Within PET-OMat-S (machine-learned potential), Mo2Pt3Ni (P-6m2) is found to have a lowest q = 0 optical phonon frequency ν_opt (minus sign if imaginary) of 53.25 cm⁻¹. Within r2SCAN, ScPS2Se2 (C2) is found to have a lowest q = 0 optical phonon frequency ν_opt (minus sign if imaginary) of 62.72 cm⁻¹.